| Crystal | Space group | Method | Theoretical energy gap [eV] |
|---|---|---|---|
| C24H20CdN10O6 | P-1 | DFT-HSE06 | 2.8 |